Computed values

[harmonic transition-state theory on optB88-vdW//rev-vdW-DF2] the reaction CH3C(O)CHCHCHCH* → CH2C(O)CHCHCHCH* + H* on Pt(111) (remark: the same calculation in rev-vdW-DF2 missed its lab check on barriers): log10 of the rate constant of the forward reaction in s⁻¹ at 200 °C = 3.2, log10 of the rate constant of the forward reaction in s⁻¹ at 300 °C = 4.7, log10 of the rate constant of the forward reaction in s⁻¹ at 400 °C = 5.8, log10 of the reverse rate constant in s⁻¹ at 300 °C, per site at unit coverages = 4.8
[optB86b-vdW on r²SCAN geometries] NbAl3 (space group I4/mmm), Ca on Al's site, the lowest of the inequivalent sites, rich limits set by the pure elements or spontaneous vacancies, ignoring other compounds (remark: not checked against measurements): solution energy of Ca under Nb-rich conditions, relative to bulk Ca = 1.64 eV, solution energy of Ca under Al-rich conditions, relative to bulk Ca = 2.20 eV
[PBEsol on r²SCAN geometries] Y interstitial in a-Ta40W35Si25, relaxation started from the biggest holes in the network, averaged over sites (remark: not checked against measurements; a learned potential made the glass): formation energy in the Y-rich limit (bulk Y reference) = 2.10 eV
[RPBE on rescaled r²SCAN geometries] CoSi (cobalt monosilicide) (space group P213), freestanding 1.75 nm (100) film, 32 atomic planes, top and bottom both Co/Si-terminated, each 0.87 Å from the next Co/Si layer inward as cut, ordered overlayer of 5.2 F adatoms per nm² on the upper surface (remark: functionals differ widely on its moments): max. site magnetic moment = 0.27 μB, lowest site magnetic moment (largest moment taken as positive) = -0.02 μB, net magnetic moment per 33-atom cell (sum of atomic moments) = 1.10 μB